## β-Si3N4(0001) with 6.0 NH2/nm² and 6.0 NH/nm², band of the less bonded N-H stretch of hydrogen-bonded NH2 bonded to Hf and Si (one mode per cell) at the reacting site after the step N-HfCl3* + NH3 → N-HfCl2(NH2)* + HCl (earlier: HfCl4 binds at N-H and loses Cl as HCl), 1.5 nm² cell
GGA-PBEsol results
remark: not checked against measurements; the product may have lower forms
infrared intensity I⊥ (per cell, field perpendicular to the surface plane): 17 km/mol

## HZO (space group Pc, no. 7), (Mg(Hf) + H(i)) complex, net spin 1 μB at charge -2 and 0 μB at charge -3
HISS results
remark: one charge is never the lowest (negative U); the pair isn't bound at some charges; one vibration describes it poorly; from an extrapolated curve; such barriers missed their lab check, and real ones can be far lower
classical barrier for electron capture at charge state -2 (configuration-coordinate diagram): 0.39 eV
Eb (Marcus), electron capture, q = -2: 0.01 eV

## copper (space group Fm-3m, no. 225), randomly placed Mo atoms on Cu sites, 2.9 per 100 lattice sites, begun with parallel moments, atoms at rest, averaged over directions, two spin channels in parallel
LDA + Kubo-Greenwood on PBEsol geometries results
remark: over 15% unsure, as the sampled cells differ; spin mixing could raise it; relaxed without spin
residual (zero-temperature) resistivity: 41.1 uOhm cm
concentration-normalised residual resistivity of the defects: 14 μΩ cm per % of sites

## monoclinic gallium oxide, Bi(Ga) defect, on the Ga site with 6 O neighbours at a mean 2.00 Å, net spin 1 μB at charge +1 and 0 μB at charge 0
HISS results
remark: the host also self-traps holes; such values missed their lab check
vertical luminescence energy for valence-band hole capture, initial defect charge 0: 1.57 eV
vertical valence-band-to-defect transition energy, initial charge +1: 3.80 eV

## clean Ta(110), C atom (in C2H5; bonded to 3 H and C, and to Ta of the surface) of reacted GaEt3 (split into C2H5Ga (on Ta), C2H5 (on Ta), C2H4 (on Ta) and H (on Ta)), coverage 0.81 per nm²
r2SCAN ΔSCF on r2SCAN+rVV10 geometries results
remark: its lab check passed, but had no case like this; other products may be lower
C 1s core-level binding energy relative to EF (calibrated against one experimental peak): 285.22 eV

## O vacancy near the interface of HfO2/SiO2 on the (001) surface of Si, 0.9 Å into the amorphous HfO2 from interface 3, the second interface of SiO2 with HfO2, at a site bonded to 2 Hf + 1 Si
r²SCAN results
remark: one site in one model; one charge is only metastable; the same calculation in HSE06 missed its lab check
+1/0 CTL with respect to the VBM of Si: -0.49 eV

## clean GaN(10-10), C atom (bonded to 3 H and C; C-C 1.52 Å) of intact adsorbed SiH3(NiPr2), coverage 1.01 per nm²
r2SCAN+rVV10 results
remark: at best metastable, as a reacted form is lower
r(C-H): 1.09 Å
vertical distance above the highest heavy atom of the adsorbate-free surface: 2.9 Å

## N on Ge's site with added H near the interface of pseudomorphic Si0.5Ge0.5 on Si(001), 3.1 Å into the Si0.5Ge0.5 from interface 1
HISS results
remark: one site in one model; the passivant doesn't stay bonded at the defect; the same calculation in HSE06 missed its lab check
thermodynamic charge transition level ε(0/-1) referenced to the Si0.5Ge0.5 valence band maximum: 0.73 eV